{"compound": "CaLuSi2", "space_group": "Pmmn", "system": "species: Si", "method": "r2SCAN", "negative of the energy of reaction with solid silicon [eV per Si atom]": 0.08, "weight gain in the first step of silicon uptake [%]": 3.5}